Calculated properties

| formula | system | method | remark | Q_Bader of Hf (ground state) [e] | Bader charge on core-ionised Hf, counting the hole's positive charge [e] |
|---|---|---|---|---|---|
| amorphous HfO2 surface at a coverage of 6.7 OH per nm² | surface Hf atom (bonded to 6 O, and to Cl of the adsorbate; 1.4 Å below the adsorbate-free surface's top heavy atom) beside intact adsorbed NbCl5, adsorption density 0.84 nm⁻² | r2SCAN on r2SCAN+rVV10 geometries | one small patch, and a learned potential made the glass; a bond of the surface opens | 2.65 | 2.78 |